r2SCAN+rVV10 predicts that the reaction Al* + 3 F* + 3 Hdmae(g) → Al vacancy + Al(dmae)3(g) + 3 HF(g) (dmae = 2-dimethylaminoethoxide) at a top Al atom (originally bonded to 6 F) on 6-coordinate surface site on α-AlF3(01-12) (1.92 nm² cell) (remark: this method missed its lab check on which materials etch) has an overall reaction energy per atom removed of 5.53 eV. rev-vdW-DF2//r2SCAN+rVV10 gives the reaction Zr* + 4 F* + 2 SiCl4(g) → Zr vacancy + ZrF2Cl2(g) + 2 SiFCl3(g) at a top Zr atom (originally bonded to 6 F; already out on the surface, 6.4 Å from its lattice site) on fluorinated m-ZrO2(-111), F areal density 18.0 × 10¹⁴ cm⁻² (in a rebuilt form of the surface, 1.33 nm² cell) (remark: r2SCAN+rVV10 missed its lab check on which materials etch; the surface has many rebuilt forms, and lower ones may exist; the surface is metastable, as it has a lower form) an overall reaction energy per atom removed of 1.51 eV.